DFT results

| Formula | Space group | Case | Method | Remark | Result |
|---|---|---|---|---|---|
| amorphous In-Ga-Zn oxide (In:Ga:Zn = 2:1:2) | - | O atom (of a hydroxyl; neighbours Zn at 1.92 Å (which has 4 O), In at 2.18 Å (5 O); H at 0.990 Å; 0.99 Å from the defect) at interstitial H (charge +1; as a hydroxyl; nearest metals Zn at 2.4 Å, In at 2.5 Å, Ga at 2.5 Å, Ga at 2.5 Å and Zn at 2.6 Å), 1 eV broadening, energy scale calibrated to ZnO's measured peak | LAK with a full core hole on r²SCAN geometries | not checked against measurements; a learned potential made the glass | peak cross-section of the O K-edge absorption (the only peak) 1.51 Mb |
| α-AlF3(11-20) | - | reaction Al(CO)* + 3 F* → Al vacancy + AlF3(CO)(g) at a top Al atom (originally bonded to 5 F), 1.39 nm² cell | RPBE//r²SCAN+rVV10 | not checked against measurements | desorption energy of the etch product 2.12 eV |
| oxygen in-diffusion at the stepped Ir(211) surface | - | 9.6 oxygen adatoms per square nanometer (7 per cell), all left on the surface but the most weakly bound, which moves from its best surface site to its best buried site no deeper than 2.15 Å | rev-vdW-DF2 | not checked against measurements; the saddle leads to a state with another adatom moved | overall barrier (without zero-point energy) 1.88 eV |
| hydroxylated α-Al$_{2}$O$_{3}$ substrate, (0001) face, bridging OH site density 15.3 nm⁻² | - | reaction (O)2AlEt* + H2O → (O)2Al(OH)* + C2H6 (co-reactant's ligand exchange; following O-H* + AlEt3 → O-AlEt2* + C2H6 and then O-H* + O-AlEt2* → (O)2AlEt* + C2H6; the grafted Al is bonded to one Al, two O and one OH of the surface), 1.37 nm² slab cell | rev-vdW-DF2//r²SCAN+rVV10 | not checked against measurements | adsorption energy before reaction (negative if bound) -0.64 eV; reaction energy (from the separated reactants to the separated products) -0.92 eV; reaction energy (from the separated reactants to the separated products, at the best site found) -1.40 eV; reaction energy (from the separated reactants to the adsorbed products, before desorption) -1.17 eV; desorption energy of the gaseous product 0.24 eV |
| aqueous oxidation of the Si-As bond of Si(OH)3-AsH2 (a cluster model of arsenic-doped silicon) by H2O2 | - | with 3 more explicit water molecules and 1 mol dm⁻³ etchant, oxidation in more than one step, not the most favourable route found | LC-ωPBE-D3(BJ)/SMD//B3LYP-D4 | this method missed its lab check | Gibbs energy barrier at 25 °C (largest rise from the reactants or any minimum reached first) 146.6 kJ/mol |
| gas-phase reaction GeH3(OtBu) → GeH3 + OtBu | - | - | PBE0-D3(BJ) | - | Ge-O distance to the leaving ligand in the reactant 1.775 Å; total Wiberg-Mayer bond order to the leaving ligand 0.80; relaxed force constant of the bond that breaks 375 N/m; Bader charge on the leaving ligand in the reactant -0.63 e; electronic dissociation energy to unrelaxed fragments 365 kJ/mol |
| interstitial O in amorphous InGaZnO4 | - | at a site where it rests at charge 0 as a peroxide ion, with O bonded to Ga at 1.88 Å, Zn at 1.98 Å, and O bonded to Zn at 2.02 Å, In at 2.45 Å, Fermi level at the conduction band minimum, against ½O2 | r2SCAN meta-GGA | a learned potential made the glass; not checked against measurements, and a related check on crystals missed; one site in one model; includes a lasting rearrangement of the glass | formation energy (charge -2) -1.21 eV |
| polar orthorhombic (Pca21) ZrO2 with Sc on 6.25% of the cation sites and Ta on 6.25% of the cation sites | - | stress-free, one quasi-random Zr28Sc2Ta2O64 cell, uniform polarization reversal with the polar and spacer layers swapping roles | r2SCAN meta-GGA | the same calculation in r2SCAN+rVV10 missed its lab check; another path to the same state is lower; real films switch at far lower fields | intrinsic coercive field from the path's steepest slope (forward) 11.8 MV/cm; intrinsic coercive field from the path's steepest slope (backward) 11.3 MV/cm |
| hydroxylated monoclinic HfO$_{2}$ ($\bar{1}$11) facet with 2.3 terminal OH and 2.3 μ-OH groups per nm² | - | P atom (in C4H10O3P; bonded to 3 O and C) of reacted BuPO3H2 (split into C4H10O3P (on Hf) and H (on O)), adsorbed at a surface density of 0.76 × 10¹⁴ per cm² | r²SCAN on r²SCAN+rVV10 geometries | other products may be lower | Bader charge of P (ground state) 3.52 e; Bader charge of P (with the core hole, counting its charge) 2.83 e; adsorbate's gain of Bader electrons with the core hole (which overstates the charge transfer) 0.18 |
| amorphous InGaZnO_x (In/Ga/Zn molar ratio 2/1/1) | - | Ga atom (bonded to 4 O; 3.86 Å from the defect) at interstitial H (charge -1; as H on metal; nearest metals In at 1.8 Å, Zn at 2.0 Å, In at 2.8 Å, In at 2.9 Å and Ga at 2.9 Å) | LAK on r²SCAN geometries | such values missed their lab check; a learned potential made the glass; usually not the lowest form at this charge | quadrupole coupling C_Q of ⁷¹Ga 11.3 MHz |
| Dy$_2$O$_3$ | Ia$\bar{3}$ | boron substituting for dysprosium, at the 8a Wyckoff position with 6 O nearest neighbours, average distance 2.28 Å | DD-RSH-CAM | the host's gap may be too wide; 4f levels left out | transition level above valence band (+1/0) 2.22 eV; transition level below conduction band (+1/0) 4.52 eV; transition level above valence band (0/-1) 5.97 eV; transition level below conduction band (0/-1) 0.77 eV |
| amorphous InGaZnO_x (In/Ga/Zn molar ratio 2/1/3) | - | O atom (of a hydroxyl; neighbours In at 2.17 Å (which has 6 O), In at 2.28 Å (6 O), In at 2.46 Å (4 O); H at 1.051 Å; 1.05 Å from the defect) at interstitial H (charge -1; as a hydroxyl; nearest metals Zn at 2.4 Å, Zn at 2.5 Å, In at 2.6 Å, In at 2.6 Å and In at 2.7 Å) | r2SCAN meta-GGA | such values missed their lab check; a learned potential made the glass; metals trap two of the electrons, and in HSE06 such forms are almost never as stable as charge +1; includes a lasting rearrangement of the glass; the sign means little, as η is near 1 | quadrupole coupling C_Q of ¹⁷O 2.26 MHz; field-gradient asymmetry η 0.83 |